Simulation summary

r2SCAN predicts that ErCoSb (F$\bar{4}$3m, cubic) has an atomic volume of 21.0 A^3/atom. r2SCAN predicts that Pb4Lu2O7 (Ima2) (no spin) has a heat of formation of -2.21 eV atom⁻¹. r²SCAN+rVV10 predicts that Ba$_{4}$Bi$_{2}$Te (I$\bar{4}$2d, tetragonal) (temperature: 300) has a phonon thermal conductivity along the c axis at 300 K from r2SCAN Boltzmann transport calculations of 1.04 W/(m·K). r2SCAN gives BeAlAsTe (R3m, rhombohedral) (temperature: 300, grain: 20) a r2SCAN-BTE phonon thermal conductivity at 300 K, maximised over all directions of 60.72 W/(m·K), an isotopically pure average lattice thermal conductivity at 300 K (r2SCAN, BTE) of 65.43 W/(m·K), a four-phonon contribution to the total scattering rate of heat-carrying phonons at 300 K (BTE, r2SCAN) of 10.1 %, a Λ$_{50}$ at 300 K (phonon BTE, r2SCAN) of 179.7 nm, an a-axis lattice thermal conductivity at 300 K (r2SCAN, phonon BTE) of 60.72 W/(m·K) and a r2SCAN lattice thermal conductivity κ$_{L}$ in the b direction at 300 K from the phonon Boltzmann equation of 60.72 W/(m·K). anisotropic Eliashberg theory in r²SCAN predicts that Zr$_{4}$NbN$_{2}$ (I4/mmm, tetragonal) (spin-orbit: if heavy) has an anisotropic Eliashberg T$_{c}$ (r2SCAN, with any spin-orbit correction) of 11.8 K. r2SCAN gives AuSi$_{2}$P$_{3}$ (01$\bar{1}$1) (P3m1, trigonal) a surface energy of 0.50 J/m^2. vdW-DF-cx predicts that SbF$_{2}$ (P$\bar{3}$, trigonal) has a magnetic moment per atom of 0.00 μB per atom. r²SCAN+rVV10 predicts that alpha-magnesium orthosilicate (1 0 0) has a surface energy of 1.37 J/m^2. r2SCAN gives Ag6Cd3Sb4Se9S3 (R3) an atomic volume of 24.8 A^3/atom. r2SCAN predicts that Ti$_{3}$P$_{2}$Se (P6$_{3}$/mmc, hexagonal) has a magnetic moment per atom of 0.00 μB per atom. HSE06+D3 gives MnHfSi$_{2}$Se$_{6}$ (R3, rhombohedral) an atomic volume of 22.7 A^3/atom. HSE06 predicts that ordered CdTe$_{0.75}$S$_{0.25}$ (R3m, rhombohedral) has a computed min. direct gap of 1.06 eV.